formula, space group, functional, electron effective mass [m_e]
Yb2P2O7, "C2/m, #12", r2SCAN meta-GGA, 0.67
ThPm3Rb3Se8, "R-3m, #166", r²SCAN+rVV10, 0.68